Relaxed structures from a DFT study of Bi at the Σ7 (321)[-111] symmetric tilt grain boundary in fcc Cu

They can include metastable forms and reference structures, such as a clean host or a free molecule. Learned potentials proposed many of the starting structures, and made any amorphous part.

A slab (BiCu199), relaxed in r2SCAN with the first 32 atoms held:
200
Lattice="8.2576 -3.8621 0 8.2576 7.7243 0 0 0 36.37" pbc="T T F"
Cu 4.974 -0.899 16.291
Cu 11.168 -0.899 16.291
Cu 9.103 2.963 16.291
Cu 15.297 2.963 16.291
Cu 6.921 -2.365 17.173
Cu 4.856 1.497 17.173
Cu 11.05 1.497 17.173
Cu 8.985 5.359 17.173
Cu 0.884 0.216 17.443
Cu 7.078 0.216 17.443
Cu 5.014 4.078 17.443
Cu 11.207 4.078 17.443
Cu 2.869 -1.207 17.562
Cu 9.063 -1.207 17.562
Cu 6.998 2.655 17.562
Cu 13.192 2.655 17.562
Cu 5.237 -0.889 18.631
Cu 11.431 -0.889 18.631
Cu 9.366 2.973 18.631
Cu 15.559 2.973 18.631
Cu 3.312 0.571 19.028
Cu 9.506 0.571 19.028
Cu 7.441 4.433 19.028
Cu 13.635 4.433 19.028
Cu 9.502 -2.153 19.629
Cu 7.438 1.709 19.629
Cu 13.631 1.709 19.629
Cu 11.566 5.571 19.629
Cu 7.442 -0.772 19.793
Cu 5.377 3.09 19.793
Cu 11.571 3.09 19.793
Cu 9.506 6.952 19.793
Cu 9.111 -2.842 6.505
Cu 7.047 1.02 6.502
Cu 13.24 1.02 6.502
Cu 11.175 4.882 6.504
Cu 2.886 -0.375 6.897
Cu 9.079 -0.374 6.897
Cu 7.014 3.488 6.895
Cu 13.207 3.487 6.896
Cu 4.951 -1.747 7.307
Cu 2.886 2.116 7.307
Cu 9.079 2.117 7.305
Cu 7.015 5.978 7.305
Cu 4.939 0.722 7.748
Cu 7.003 -3.14 7.75
Cu 11.132 0.723 7.75
Cu 9.067 4.585 7.75
Cu 6.99 -0.691 8.217
Cu 4.926 3.171 8.217
Cu 11.118 3.171 8.218
Cu 9.055 7.033 8.219
Cu 9.061 -2.031 8.76
Cu 6.996 1.83 8.759
Cu 13.188 1.829 8.759
Cu 11.125 5.692 8.76
Cu 2.886 0.459 9.223
Cu 9.079 0.46 9.223
Cu 7.015 4.321 9.222
Cu 13.207 4.32 9.223
Cu 4.956 -0.92 9.692
Cu 11.149 -0.92 9.693
Cu 9.084 2.942 9.693
Cu 15.278 2.942 9.692
Cu 7.016 -2.304 10.169
Cu 4.952 1.558 10.168
Cu 11.145 1.559 10.17
Cu 9.081 5.42 10.17
Cu 0.828 0.165 10.641
Cu 7.021 0.165 10.64
Cu 4.957 4.027 10.64
Cu 11.149 4.026 10.64
Cu 2.897 -1.21 11.128
Cu 9.089 -1.21 11.127
Cu 7.024 2.652 11.127
Cu 13.219 2.652 11.127
Cu 2.896 1.277 11.595
Cu 9.089 1.277 11.596
Cu 7.025 5.139 11.595
Cu 13.218 5.138 11.596
Cu 4.96 -0.094 12.078
Cu 11.153 -0.095 12.078
Cu 9.087 3.767 12.079
Cu 15.282 3.767 12.078
Cu 7.032 -1.479 12.572
Cu 4.967 2.384 12.571
Cu 11.16 2.383 12.572
Cu 9.096 6.246 12.572
Cu 9.091 -2.877 13.033
Cu 7.027 0.985 13.032
Cu 13.219 0.985 13.032
Cu 11.155 4.846 13.032
Cu 2.896 -0.373 13.522
Cu 9.09 -0.373 13.521
Cu 7.025 3.49 13.521
Cu 13.218 3.489 13.521
Cu 4.97 -1.744 13.961
Cu 2.906 2.119 13.962
Cu 9.099 2.119 13.962
Cu 7.036 5.982 13.962
Cu 7.026 -3.118 14.48
Cu 4.962 0.744 14.48
Cu 11.155 0.744 14.481
Cu 9.091 4.606 14.481
Cu 7.052 -0.683 15.019
Cu 4.987 3.179 15.018
Cu 11.181 3.178 15.021
Cu 9.117 7.041 15.021
Cu 9.081 -2.076 15.37
Cu 7.017 1.786 15.369
Cu 13.211 1.785 15.369
Cu 11.147 5.647 15.37
Cu 2.908 0.519 15.898
Cu 9.1 0.518 15.897
Cu 7.036 4.38 15.895
Cu 13.23 4.381 15.896
Cu 7.444 -3.175 20.477
Cu 5.38 0.687 20.476
Cu 11.574 0.687 20.479
Cu 9.508 4.549 20.481
Cu 5.397 -1.772 20.98
Cu 3.333 2.09 20.981
Cu 9.527 2.089 20.979
Cu 7.461 5.95 20.982
Cu 3.297 -0.409 21.388
Cu 9.493 -0.412 21.389
Cu 13.619 3.45 21.39
Cu 7.426 3.452 21.39
Cu 1.248 0.924 21.915
Cu 7.443 0.927 21.915
Cu 5.38 4.788 21.92
Cu 11.57 4.786 21.916
Cu 7.453 -1.522 22.346
Cu 5.387 2.341 22.347
Cu 9.515 6.203 22.349
Cu 11.579 2.339 22.353
Cu 5.367 -0.138 22.868
Cu 11.565 -0.139 22.872
Cu 9.499 3.718 22.873
Cu 15.69 3.718 22.868
Cu 3.309 1.236 23.338
Cu 9.507 1.233 23.336
Cu 7.445 5.094 23.34
Cu 13.634 5.094 23.33
Cu 3.305 -1.25 23.786
Cu 9.502 -1.25 23.792
Cu 7.437 2.611 23.793
Cu 13.627 2.611 23.795
Cu 1.245 0.126 24.292
Cu 7.438 0.125 24.286
Cu 5.376 3.985 24.294
Cu 11.567 3.985 24.293
Cu 7.44 -2.351 24.756
Cu 5.371 1.516 24.761
Cu 11.565 1.513 24.773
Cu 9.504 5.373 24.762
Cu 5.37 -0.979 25.238
Cu 3.307 2.889 25.255
Cu 9.5 2.882 25.261
Cu 7.434 6.747 25.252
Cu 3.311 0.396 25.719
Cu 9.498 0.398 25.727
Cu 7.437 4.254 25.728
Cu 13.632 4.26 25.719
Cu 9.496 -2.069 26.196
Cu 7.43 1.785 26.197
Cu 13.62 1.785 26.197
Cu 11.562 5.65 26.188
Cu 7.436 -0.695 26.668
Cu 5.37 3.169 26.684
Cu 11.563 3.17 26.686
Cu 9.501 7.034 26.67
Cu 7.433 -3.17 27.139
Cu 5.374 0.685 27.137
Cu 9.497 4.553 27.145
Cu 11.554 0.691 27.158
Cu 5.351 -1.803 27.604
Cu 9.477 2.048 27.637
Cu 3.285 2.052 27.605
Cu 7.417 5.92 27.609
Cu 3.274 -0.46 28.135
Cu 7.407 3.408 28.142
Cu 13.6 3.399 28.14
Cu 9.472 -0.454 28.152
Cu 7.404 0.948 28.618
Cu 1.224 0.952 28.606
Cu 5.361 4.813 28.612
Cu 11.549 4.821 28.607
Cu 7.422 -1.524 29.057
Cu 5.363 2.338 29.055
Cu 11.57 2.352 29.079
Cu 9.495 6.217 29.06
Cu 5.35 -0.156 29.467
Cu 11.589 -0.169 29.487
Cu 15.685 3.721 29.466
Cu 9.488 3.753 29.484
Cu 3.329 1.233 29.865
Cu 7.455 5.125 29.87
Cu 13.649 5.103 29.863
Bi 9.444 1.194 30.421

A slab (BiCu199), relaxed in r2SCAN with the first 32 atoms held:
200
Lattice="8.2576 -3.8621 0 8.2576 7.7243 0 0 0 36.37" pbc="T T F"
Cu 4.974 -0.899 16.291
Cu 11.168 -0.899 16.291
Cu 9.103 2.963 16.291
Cu 15.297 2.963 16.291
Cu 6.921 -2.365 17.173
Cu 4.856 1.497 17.173
Cu 11.05 1.497 17.173
Cu 8.985 5.359 17.173
Cu 0.884 0.216 17.443
Cu 7.078 0.216 17.443
Cu 5.014 4.078 17.443
Cu 11.207 4.078 17.443
Cu 2.869 -1.207 17.562
Cu 9.063 -1.207 17.562
Cu 6.998 2.655 17.562
Cu 13.192 2.655 17.562
Cu 5.237 -0.889 18.631
Cu 11.431 -0.889 18.631
Cu 9.366 2.973 18.631
Cu 15.559 2.973 18.631
Cu 3.312 0.571 19.028
Cu 9.506 0.571 19.028
Cu 7.441 4.433 19.028
Cu 13.635 4.433 19.028
Cu 9.502 -2.153 19.629
Cu 7.438 1.709 19.629
Cu 13.631 1.709 19.629
Cu 11.566 5.571 19.629
Cu 7.442 -0.772 19.793
Cu 5.377 3.09 19.793
Cu 11.571 3.09 19.793
Cu 9.506 6.952 19.793
Bi 9.11 -0.318 6.115
Cu 9.098 -2.969 6.504
Cu 13.239 1.046 6.498
Cu 6.896 1.157 6.497
Cu 11.174 4.859 6.514
Cu 2.881 -0.422 6.921
Cu 13.205 3.491 6.908
Cu 7.004 3.563 6.91
Cu 4.948 -1.758 7.322
Cu 2.894 2.07 7.302
Cu 9.051 2.18 7.298
Cu 7.021 6.017 7.308
Cu 11.12 0.714 7.725
Cu 6.997 -3.131 7.773
Cu 4.906 0.706 7.79
Cu 9.069 4.605 7.769
Cu 7.006 -0.663 8.176
Cu 4.928 3.165 8.202
Cu 11.119 3.165 8.235
Cu 9.055 7.023 8.267
Cu 9.051 -2.012 8.741
Cu 13.183 1.817 8.76
Cu 6.989 1.851 8.776
Cu 11.13 5.675 8.781
Cu 9.072 0.445 9.162
Cu 2.867 0.453 9.236
Cu 7.018 4.337 9.237
Cu 13.208 4.314 9.236
Cu 4.966 -0.926 9.695
Cu 11.146 -0.926 9.677
Cu 9.081 2.938 9.691
Cu 15.27 2.943 9.706
Cu 7.018 -2.295 10.167
Cu 11.138 1.547 10.162
Cu 4.947 1.558 10.179
Cu 9.083 5.419 10.197
Cu 0.818 0.178 10.648
Cu 7.024 0.169 10.626
Cu 4.952 4.022 10.636
Cu 11.148 4.02 10.654
Cu 2.899 -1.207 11.135
Cu 9.09 -1.201 11.12
Cu 13.212 2.649 11.133
Cu 7.02 2.657 11.135
Cu 2.892 1.281 11.598
Cu 9.086 1.271 11.571
Cu 7.018 5.141 11.605
Cu 13.216 5.139 11.603
Cu 4.96 -0.093 12.08
Cu 11.149 -0.095 12.073
Cu 9.084 3.764 12.084
Cu 15.276 3.771 12.086
Cu 7.031 -1.475 12.566
Cu 4.965 2.384 12.577
Cu 11.155 2.379 12.574
Cu 9.093 6.252 12.577
Cu 9.088 -2.871 13.034
Cu 7.026 0.986 13.03
Cu 13.213 0.984 13.032
Cu 11.15 4.846 13.036
Cu 2.893 -0.372 13.523
Cu 9.089 -0.37 13.523
Cu 7.023 3.489 13.528
Cu 13.212 3.487 13.527
Cu 4.968 -1.743 13.961
Cu 2.905 2.12 13.962
Cu 9.097 2.113 13.955
Cu 7.03 5.979 13.965
Cu 7.024 -3.116 14.482
Cu 4.96 0.743 14.482
Cu 11.153 0.742 14.479
Cu 9.087 4.606 14.481
Cu 7.052 -0.682 15.019
Cu 4.989 3.179 15.021
Cu 11.177 3.177 15.022
Cu 9.114 7.042 15.022
Cu 9.082 -2.075 15.371
Cu 7.016 1.785 15.371
Cu 13.207 1.784 15.371
Cu 11.143 5.649 15.372
Cu 2.906 0.519 15.897
Cu 9.1 0.52 15.901
Cu 7.035 4.382 15.902
Cu 13.228 4.382 15.898
Cu 7.445 -3.175 20.478
Cu 5.38 0.686 20.478
Cu 11.573 0.687 20.48
Cu 9.509 4.549 20.477
Cu 5.397 -1.774 20.981
Cu 3.333 2.088 20.98
Cu 9.526 2.089 20.98
Cu 7.462 5.952 20.98
Cu 3.298 -0.412 21.389
Cu 9.491 -0.412 21.389
Cu 7.427 3.45 21.388
Cu 13.62 3.45 21.389
Cu 1.25 0.926 21.917
Cu 7.442 0.926 21.916
Cu 5.378 4.788 21.917
Cu 11.571 4.788 21.917
Cu 7.452 -1.522 22.348
Cu 5.387 2.341 22.347
Cu 11.581 2.341 22.348
Cu 9.517 6.202 22.348
Cu 5.369 -0.14 22.867
Cu 11.562 -0.14 22.867
Cu 9.498 3.722 22.867
Cu 15.691 3.722 22.867
Cu 3.313 1.233 23.335
Cu 9.506 1.233 23.335
Cu 7.442 5.095 23.334
Cu 13.635 5.095 23.336
Cu 3.307 -1.25 23.794
Cu 9.5 -1.25 23.793
Cu 7.436 2.612 23.792
Cu 13.629 2.612 23.793
Cu 1.245 0.123 24.29
Cu 7.438 0.123 24.289
Cu 5.374 3.985 24.289
Cu 11.567 3.985 24.29
Cu 7.438 -2.351 24.763
Cu 5.374 1.511 24.763
Cu 11.567 1.511 24.763
Cu 9.502 5.373 24.763
Cu 5.371 -0.977 25.247
Cu 3.306 2.885 25.247
Cu 9.5 2.884 25.247
Cu 7.435 6.747 25.246
Cu 3.306 0.395 25.724
Cu 9.499 0.395 25.723
Cu 7.434 4.257 25.723
Cu 13.628 4.257 25.724
Cu 9.493 -2.077 26.192
Cu 7.429 1.785 26.191
Cu 13.622 1.785 26.192
Cu 11.558 5.647 26.193
Cu 7.433 -0.692 26.676
Cu 5.369 3.17 26.677
Cu 11.562 3.17 26.677
Cu 9.498 7.032 26.677
Cu 7.428 -3.172 27.141
Cu 5.363 0.69 27.142
Cu 11.556 0.69 27.141
Cu 9.492 4.552 27.141
Cu 5.344 -1.805 27.608
Cu 3.279 2.057 27.608
Cu 9.472 2.057 27.607
Cu 7.408 5.92 27.607
Cu 3.273 -0.461 28.145
Cu 9.466 -0.462 28.143
Cu 7.401 3.4 28.143
Cu 13.595 3.401 28.144
Cu 1.222 0.951 28.614
Cu 7.414 0.951 28.613
Cu 5.35 4.813 28.613
Cu 11.543 4.813 28.614
Cu 7.426 -1.518 29.061
Cu 5.362 2.345 29.062
Cu 11.555 2.344 29.061
Cu 9.491 6.207 29.062
Cu 5.359 -0.147 29.467
Cu 11.552 -0.148 29.467
Cu 9.488 3.714 29.465
Cu 15.682 3.715 29.465
Cu 3.329 1.246 29.864
Cu 9.523 1.246 29.862
Cu 7.458 5.108 29.861
Cu 13.652 5.109 29.863

A slab (BiCu199), relaxed in r2SCAN with the first 32 atoms held:
200
Lattice="8.2576 -3.8621 0 8.2576 7.7243 0 0 0 36.37" pbc="T T F"
Cu 4.974 -0.899 16.291
Cu 11.168 -0.899 16.291
Cu 9.103 2.963 16.291
Cu 15.297 2.963 16.291
Cu 6.921 -2.365 17.173
Cu 4.856 1.497 17.173
Cu 11.05 1.497 17.173
Cu 8.985 5.359 17.173
Cu 0.884 0.216 17.443
Cu 7.078 0.216 17.443
Cu 5.014 4.078 17.443
Cu 11.207 4.078 17.443
Cu 2.869 -1.207 17.562
Cu 9.063 -1.207 17.562
Cu 6.998 2.655 17.562
Cu 13.192 2.655 17.562
Cu 5.237 -0.889 18.631
Cu 11.431 -0.889 18.631
Cu 9.366 2.973 18.631
Cu 15.559 2.973 18.631
Cu 3.312 0.571 19.028
Cu 9.506 0.571 19.028
Cu 7.441 4.433 19.028
Cu 13.635 4.433 19.028
Cu 9.502 -2.153 19.629
Cu 7.438 1.709 19.629
Cu 13.631 1.709 19.629
Cu 11.566 5.571 19.629
Cu 7.442 -0.772 19.793
Cu 5.377 3.09 19.793
Cu 11.571 3.09 19.793
Cu 9.506 6.952 19.793
Cu 9.114 -2.842 6.507
Cu 7.049 1.02 6.508
Cu 13.242 1.02 6.509
Cu 11.179 4.883 6.507
Cu 2.888 -0.375 6.9
Cu 9.08 -0.375 6.9
Cu 7.016 3.487 6.901
Cu 13.21 3.487 6.901
Cu 4.953 -1.746 7.31
Cu 2.888 2.116 7.31
Cu 9.081 2.116 7.309
Cu 7.017 5.978 7.309
Cu 7.005 -3.139 7.754
Cu 4.941 0.723 7.754
Cu 11.134 0.722 7.754
Cu 9.07 4.585 7.753
Cu 6.992 -0.691 8.222
Cu 4.927 3.171 8.222
Cu 11.121 3.171 8.221
Cu 9.057 7.034 8.221
Cu 9.063 -2.032 8.762
Cu 6.998 1.83 8.762
Cu 13.191 1.83 8.763
Cu 11.127 5.692 8.762
Cu 2.888 0.459 9.225
Cu 9.08 0.459 9.225
Cu 7.017 4.322 9.225
Cu 13.21 4.321 9.226
Cu 4.957 -0.92 9.695
Cu 11.15 -0.92 9.695
Cu 9.086 2.942 9.694
Cu 15.279 2.943 9.695
Cu 7.018 -2.303 10.172
Cu 4.954 1.558 10.172
Cu 11.147 1.559 10.171
Cu 9.083 5.421 10.171
Cu 0.829 0.165 10.642
Cu 7.022 0.165 10.642
Cu 4.958 4.027 10.643
Cu 11.152 4.027 10.642
Cu 2.897 -1.209 11.13
Cu 9.09 -1.21 11.13
Cu 7.026 2.653 11.129
Cu 13.219 2.653 11.13
Cu 2.897 1.277 11.597
Cu 9.09 1.277 11.597
Cu 7.026 5.14 11.597
Cu 13.219 5.14 11.597
Cu 4.96 -0.095 12.081
Cu 11.154 -0.094 12.08
Cu 9.089 3.768 12.079
Cu 15.283 3.768 12.081
Cu 7.032 -1.478 12.573
Cu 4.968 2.383 12.573
Cu 11.161 2.384 12.573
Cu 9.097 6.246 12.573
Cu 9.091 -2.877 13.033
Cu 7.027 0.985 13.033
Cu 13.22 0.985 13.034
Cu 11.156 4.847 13.033
Cu 2.897 -0.373 13.523
Cu 9.09 -0.373 13.523
Cu 7.026 3.489 13.523
Cu 13.219 3.49 13.522
Cu 4.971 -1.744 13.963
Cu 2.907 2.119 13.963
Cu 9.099 2.119 13.962
Cu 7.036 5.98 13.963
Cu 7.027 -3.118 14.481
Cu 4.962 0.744 14.482
Cu 11.156 0.744 14.48
Cu 9.091 4.606 14.479
Cu 7.052 -0.684 15.02
Cu 4.989 3.179 15.02
Cu 11.181 3.178 15.02
Cu 9.117 7.041 15.021
Cu 9.082 -2.077 15.37
Cu 7.018 1.785 15.37
Cu 13.211 1.787 15.37
Cu 11.146 5.647 15.37
Cu 2.907 0.518 15.897
Cu 9.102 0.518 15.895
Cu 7.037 4.381 15.899
Cu 13.23 4.381 15.898
Cu 7.444 -3.175 20.478
Cu 5.38 0.686 20.476
Cu 11.572 0.687 20.479
Cu 9.508 4.549 20.477
Cu 5.397 -1.773 20.98
Cu 3.331 2.089 20.979
Cu 9.524 2.09 20.98
Cu 7.46 5.953 20.981
Cu 3.296 -0.411 21.387
Cu 9.489 -0.411 21.385
Cu 7.425 3.452 21.391
Cu 13.618 3.451 21.389
Cu 1.247 0.925 21.915
Cu 7.441 0.927 21.923
Cu 5.377 4.789 21.918
Cu 11.568 4.787 21.916
Cu 5.383 2.341 22.342
Cu 11.577 2.341 22.347
Cu 9.514 6.202 22.344
Cu 7.449 -1.521 22.352
Cu 5.367 -0.137 22.867
Cu 11.558 -0.14 22.868
Cu 9.494 3.721 22.87
Cu 15.686 3.725 22.872
Cu 3.308 1.234 23.333
Cu 9.502 1.232 23.336
Cu 7.439 5.1 23.339
Cu 13.633 5.097 23.336
Cu 9.497 -1.25 23.789
Cu 3.304 -1.249 23.79
Cu 7.43 2.614 23.797
Cu 13.626 2.613 23.794
Cu 1.238 0.122 24.283
Cu 7.433 0.122 24.302
Cu 5.369 3.985 24.286
Cu 11.564 3.987 24.288
Cu 7.436 -2.346 24.775
Cu 5.367 1.52 24.759
Cu 11.56 1.512 24.762
Cu 9.497 5.38 24.762
Cu 5.367 -0.972 25.241
Cu 3.301 2.886 25.246
Cu 9.493 2.886 25.244
Cu 7.429 6.752 25.255
Cu 3.296 0.395 25.716
Cu 9.49 0.392 25.725
Cu 7.432 4.264 25.721
Cu 13.623 4.258 25.72
Cu 9.486 -2.083 26.19
Cu 7.425 1.782 26.197
Cu 13.614 1.782 26.19
Cu 11.544 5.649 26.187
Cu 7.418 -0.707 26.713
Cu 5.368 3.175 26.675
Cu 11.556 3.168 26.673
Cu 9.485 7.041 26.682
Cu 5.354 0.692 27.131
Cu 11.551 0.688 27.145
Cu 9.491 4.551 27.14
Cu 7.407 -3.154 27.162
Cu 5.328 -1.798 27.579
Cu 3.278 2.052 27.603
Cu 9.475 2.058 27.608
Cu 7.404 5.928 27.613
Cu 3.266 -0.461 28.142
Cu 9.46 -0.467 28.117
Cu 7.402 3.405 28.135
Cu 13.59 3.404 28.138
Cu 1.212 0.945 28.625
Cu 7.404 0.97 28.604
Cu 5.35 4.826 28.614
Cu 11.552 4.81 28.616
Cu 11.547 2.34 29.063
Cu 5.355 2.36 29.051
Cu 9.496 6.189 29.055
Cu 5.354 -0.14 29.459
Cu 11.56 -0.145 29.467
Cu 9.489 3.7 29.466
Cu 15.687 3.699 29.478
Cu 13.683 5.137 29.824
Cu 3.336 1.249 29.862
Cu 9.518 1.224 29.88
Cu 7.461 5.098 29.861
Bi 7.801 -1.287 30.233
